Computed values

1. amorphous Ga-Zn oxide (Ga:Zn = 5:1), Ga atom (bonded to 4 O; 3.96 Å from the defect) at an O vacancy (charge 0; the missing O was bonded to 2 Ga and 1 Zn; nearest metals Ga at 1.4 Å, Ga at 1.6 Å, Zn at 2.3 Å, Ga at 2.8 Å and Ga at 3.2 Å): LAK on r²SCAN geometries (remark: such values missed their lab check; a learned potential made the glass) C_Q(⁷¹Ga) -23.6 MHz
2. O-deficient, Ho-doped monoclinic HfO2 (P21/c), 18.8% of cation sites holding Ho and 4.69% of O sites empty for charge neutrality, cell and ions relaxed to zero stress, single Hf26Ho6O61 SQS cell: r²SCAN+rVV10 (remark: not checked against measurements) VRH bulk modulus 185 GPa, Hill average of the shear modulus, μH 90 GPa
3. SiH3CH3(ad) → SiH2CH3(ad) + H(ad) on RuSi(110) (CsCl prototype, Ru/Si-terminated) with TMM precoverage 2.1 nm⁻², 0.97 nm² cell, tmm: trimethylenemethane: optB88-vdW//rev-vdW-DF2 (remark: not checked against measurements; it may split as it lands) energy change of the surface reaction, each species adsorbed on its own -0.15 eV
4. Al1 As8 Ga7 [F-43m], N replacing As, site 16e of an ordered alloy, neighbours 1×Al and 3×Ga, ⟨d⟩ = 2.45 Å: r2SCAN net atomic charge of N from Bader analysis, defect charge state 0 -1.76 e
5. Mo(110) with 0.5 ML O in threefold hollows, (2×1), one impact of a neutral 25 eV Xe atom, incident along the normal, on a line that passes 0.97 Å from Mo 0.1 Å below the top and 1.70 Å from Mo at the top, slab at 0 K: RPBE on r²SCAN geometries (remark: not checked against measurements; one trajectory, not a mean) E(relaxed slab) + E(departed species at rest) − E(initial slab) − E(free projectile) 0.52 eV
6. decomposition of SiH3N(CH3)2* to SiH2N(CH3)2* + H* over Co/Si-terminated CoSi(100) in the presence of coadsorbed N(CH3)2 (3.4 nm⁻²), in-plane cell area 1.17 nm²: harmonic transition-state theory on r²SCAN+rVV10//rev-vdW-DF2 (remark: the same calculation in rev-vdW-DF2 missed its lab check on clean surfaces' barriers; the layer rearranges into a higher form than its reference, and a lower one may exist; it may split as it lands; the slab's lower magnetic state isn't used; may be too fast, as any rise to the separated fragments isn't counted) log10 of the forward rate coefficient in s⁻¹ at 200 °C 12.8, log10 of the forward rate coefficient in s⁻¹ at 300 °C 12.8, log10 of the forward rate coefficient in s⁻¹ at 400 °C 12.9
7. amorphous indium-gallium oxide (1:5 In:Ga), O atom (bonded to 3 Ga; 3.27 Å from the defect) at interstitial H (charge +1; as a hydroxyl; nearest metals Ga at 2.4 Å, Ga at 2.5 Å, Ga at 2.7 Å, Ga at 2.7 Å and In at 3.5 Å): r2SCAN (remark: not checked against measurements; a learned potential made the glass; includes a lasting rearrangement of the glass; without the cell's charged background, about 0.2 eV higher per unit of positive charge; with the core hole its sign may differ) initial-state O 1s binding energy relative to the average for oxygen in the defect-free film 0.04 eV, O 1s binding energy shift in the initial-state approximation, relative to the same atom without the defect -0.07 eV
8. anatase titanium dioxide, Cr replacing Ti, spin-polarized, total moment 1 μB at charge state +3 and 2 μB at charge state +2: HSE06 + one-dimensional multiphonon theory (remark: the same atoms are lower as another defect; the spin is unsure; the carrier changes its orbital on the way; from an extrapolated curve; other routes probably dominate; such values missed their lab check badly, and real capture can be far faster) electron trapping cross-section at 300 K, direct multiphonon mechanism, trap charge +3 before capture 9.6e-23 cm², electron trapping cross-section at 150 K, direct multiphonon mechanism, trap charge +3 before capture 1.8e-23 cm², electron trapping cross-section at 450 K, direct multiphonon mechanism, trap charge +3 before capture 6.7e-22 cm², electron capture coefficient Cn at 300 K by direct multiphonon capture, initial charge state +3 1.2e-15 cm³/s, local Arrhenius activation energy of the electron-capture cross-section σn at about 300 K, trap charge +3 before capture 0.10 eV
9. BiSbTe3 [P2/m], Ru on Bi's site, an ordered alloy, in the growth that favours it most, with chemical potentials relative to the elements of -0.92 eV for Ru and -0.44 eV for Bi: r²SCAN+rVV10 with HSE06 band edges + a hydrogenic model with r²SCAN's band mass (remark: an unsure finite-size correction; not checked against measurements) E_form at the VBM (q = 0) 1.77 eV
10. the gas-phase protolysis RhCl3 + CH3SH → Rh(CH3S)Cl2 + HCl: CCSD(T)//ωB97X-D3(BJ) (remark: the same calculation in ωB97M-V missed its lab check on activation energies; a ground state's spin is unsure; its basis overbinds saddles with such heavy atoms, so the barrier is probably too low) H(TS) − H(separated reactants) at 298 K on the triplet (S = 1) surface -62.5 kJ mol⁻¹
11. amorphous gallium-zinc oxide (2:1 Ga:Zn), Zn atom (bonded to 4 O; 2.52 Å from the defect) at interstitial H (charge -1; as a hydroxyl; nearest metals Ga at 2.5 Å, Zn at 2.5 Å, Ga at 2.5 Å, Ga at 2.7 Å and Ga at 2.8 Å): r2SCAN (remark: not checked against measurements; a learned potential made the glass; metals trap two of the electrons; without the cell's charged background, about 0.2 eV higher per unit of positive charge; with the core hole its sign may differ) initial-state Zn 1s binding energy relative to the average for zinc in the defect-free film 0.45 eV, Zn 1s binding energy shift in the initial-state approximation, relative to the same atom without the defect 0.00 eV
12. WBr5 + GeH2 → W(GeH2Br)Br4 (insertion, gas phase): ωB97X-D3(BJ) W–Br interatomic distance for the bond that reacts in the first reactant 2.39 Å, Mayer bond order in reactant 1 of the W–Br bond involved in the reaction 1.20, Hirshfeld atomic charge on tungsten in reactant 1 0.39 e
13. amorphous indium-zinc oxide (1:5 In:Zn), Zn atom (bonded to 3 O; to 4 O without the defect; 1.90 Å from the defect) at an O vacancy (charge 0; the missing O was bonded to 1 In and 3 Zn; nearest metals Zn at 1.7 Å, Zn at 1.9 Å, Zn at 2.0 Å, In at 2.6 Å and Zn at 3.1 Å): HSE06 on r²SCAN geometries (remark: such values missed their lab check; a learned potential made the glass; it may ionize in a larger cell) ⁶⁷Zn C_Q -25.5 MHz
14. α-Al2O3 [R-3c], La on Al's site, net spin 1 μB at charge +1 and 0 μB at charge 0: HSE06 (remark: the carrier changes its orbital on the way; from an extrapolated curve; such barriers missed their lab check, and real ones can be far lower) classical hole trapping barrier from configuration-coordinate potential energy curves, defect charge 0 before capture 0.02 eV
15. interstitial H near the interface of SiO2 on relaxed Si0.25Ge0.75(001), 0.6 Å into the Si0.25Ge0.75 from interface 2, 2 Si neighbours at charge +1, 1 Si at charge -1: r2SCAN (remark: one site in one model; one charge is only metastable; its rebonding leaves an atom further out short of a bond; the same calculation in HSE06 missed its lab check) trap energy ET − EV for the 0/-1 transition, with respect to the Si0.25Ge0.75 valence band -0.22 eV
16. monoclinic HfO2 [P21/c], Sn on Hf's site next to W on Hf's site, charge +1, spin 1/2, about C1 symmetry: DD-PBE0 on HSE06 geometries sum of Hf atomic spin populations 0.03 electrons, sum of O atomic spin populations 0.22 electrons, sum of Sn atomic spin populations 0.00 electrons, sum of W atomic spin populations 0.75 electrons
17. V_O in a-In-Ga-Zn-O (In:Ga:Zn = 1:3:6), site-averaged value: DD-PBE0 + transition-state theory with r²SCAN prefactors (remark: a learned potential made the glass; not checked against measurements; in r2SCAN it would probably ionise first at most sites; a larger cell would probably lower r2SCAN's barrier at most sites) log10(k/s⁻¹) for the lowest-barrier vacancy jump at 100 °C, q = 0 -10.8, log10(k/s⁻¹) for the lowest-barrier vacancy jump at 250 °C, q = 0 -3.7, log10(k/s⁻¹) for the lowest-barrier vacancy jump at 400 °C, q = 0 0.3
18. clean (010)-oriented β-Ga2O3 slab, reaction GaCl3(DME)* + 3 H* (on O) → Ga vacancy holding 3 H + GaCl3(DME)(g) (DME = 1,2-dimethoxyethane) at a top Ga atom (originally bonded to 3 O), surface area of 1.37 nm² per cell: RPBE//r²SCAN+rVV10 (remark: not checked against measurements; a state may be metastable; the surface is metastable, as it has a lower form) desorption energy (E_des) of the etch product 0.62 eV
19. zinc oxide, Ag replacing Zn paired with N replacing O, charge 0, spin 1, about C1 symmetry, nucleus: O with 3 Zn at 1.94 to 1.95 Å and 1 Ag at 2.23 Å, 3.46 Å from the atom with the most spin: HSE06 (remark: the ground state is unsure) atomic p spin population ρp (PAW sphere) 0.056 electrons
20. carbon dangling bond with three silicon back bonds near the interface between SiO2 and the polar surfaces of 4H-SiC, 0.8 Å into the 4H-SiC from interface 2, the C face, (000-1), of 4H-SiC against SiO2, total charge 0, reaction: C-H + HF → C-F + H2: RPBE + transition-state theory with a kT/h prefactor (remark: one path at one site in one model; an end point may not be fully relaxed; not checked against measurements) log10 of the ZPE-corrected forward rate constant in s⁻¹ at 125 °C -49.8, log10 of the ZPE-corrected forward rate constant in s⁻¹ at 400 °C -23.9, log10 of the ZPE-corrected reverse rate constant in s⁻¹ at 125 °C -25.6, log10 of the ZPE-corrected reverse rate constant in s⁻¹ at 400 °C -9.6
21. one Sb atom filling a single Ni vacancy 0.1 Å beneath the Ni/Si-terminated (010) facet of NiSi, b < a < c setting, Sb relaxes off-site: BEEF-vdW on rescaled rev-vdW-DF2 geometries (remark: the same calculation in rev-vdW-DF2 missed its lab check on pure metals) energy to replace one nickel atom with antimony, referred to gaseous SbH3 less 3/2 H2 and to ferromagnetic solid nickel -1.10 eV, seg. energy (ref. like site at depth 5.0 Å, negative favors this site) -4.17 eV
22. indium nitride [P6_3mc], wurtzite, (10-10)[-12-10] shear, all other stress components relaxed: PBEsol (remark: not checked against measurements) engineering shear strain at peak shear stress 24.5 %
23. α-cristobalite SiO2(101) with 4.9 single silanols per nm², reaction O-BCl2* + H2 → O-BHCl* + HCl (co-reactant's ligand exchange; following O-H* + BCl3 → O-BCl2* + HCl; the grafted B is bonded to one O of the surface), 1.63 nm² cell: r²SCAN+rVV10 vacuum-aligned highest occupied eigenvalue of the slab in the final state without any gas-phase product -8.34 eV, post-reaction slab LUMO (vs. vacuum, any volatile product removed) -1.63 eV, Δμz per cell (z outward, surface after the step minus surface before, any gaseous product removed) 0.00 e Å
24. C replacing O, plus added H, near the interface of an amorphous HfO2 layer on amorphous In2O3, d_int = 2.3 Å (in a-In2O3, from interface #1): HSE06 (remark: one site in one model; one charge is only metastable; a nearby site is lower; a lower state of another sort isn't counted; includes a wider rearrangement of the stack; an unsure charge correction; this method missed its lab check) (+5/+4) charge transition level above the a-In2O3 VBM 4.26 eV